Calculations on CrCoMgS4 [Imma, No. 74] with DFT-r2SCAN yield an electrons per atom (filled shells, Co 3d) of 7.6, a band centre from the valence band top (filled shells, Co 3d) of -1.37 eV, an electrons per atom (filled shells, Cr 3d) of 4.7, a band centre from the valence band top (filled shells, Cr 3d) of -1.87 eV, an electrons per atom (filled shells, S 3p) of 4.8 and a band centre from the valence band top (filled shells, S 3p) of -2.92 eV.
With r²SCAN+U, we obtain for V2Ba2RbF11 [I4/mmm, No. 139] a field gradient Vzz (Rb) of -3.45 ×10²¹ V/m², a field gradient's asymmetry (Rb) of 0.00, a quadrupole coupling size (Rb) of 11.1 MHz, a highest NQR line (Rb) of 5.56 MHz, a field gradient Vzz (Ba) of -2.41 ×10²¹ V/m² and a field gradient's asymmetry (Ba) of 0.00.
Calculations on LaAgSn2 [Cmcm] with DFT-r2SCAN yield an interband ε2 (3 eV) of 14 and an interband ε2 (5 eV) of 7.0.
With DFT-HSE06, we obtain for OsNiAcO6 [P312, No. 149] a sizes of the largest moments within atomic spheres (Ni) of 1.69 μB and a sizes of the largest moments within atomic spheres (Os) of 0.46 μB.
Calculations on Fe2TmB2 [I4/mmm, No. 139] with DFT-r2SCAN yield an elastic constant (C11) of 284 GPa, an elastic constant (C12) of 228 GPa, an elastic constant (C13) of 102 GPa, an elastic constant (C33) of 268 GPa, an elastic constant (C44) of 145 GPa and an elastic constant (C66) of 201 GPa.
With DFT-r2SCAN, we obtain for PdCa2P [P2_1/m, No. 11] a colour CIELAB (L*) of 72, a colour CIELAB (a*) of -5, a colour CIELAB (b*) of 3 and a colour CIELAB (C*) of 6.
With r²SCAN+rVV10, we obtain for MnSb4Se7 [Cm, No. 8] a calculated band gap of 0.7 eV.
In experiments on CdTe (F-43m), the refractive index is 2.6 (at 10000 nm) and the refractive index is 2.69 (at 10000 nm, 298 K). With r²SCAN+rVV10 shifted to the HSE06 gap, we obtain for CdTe [I4/m] a refractive index at 589 nm (across c) of 2.98 and a refractive index at 589 nm (along c) of 2.79.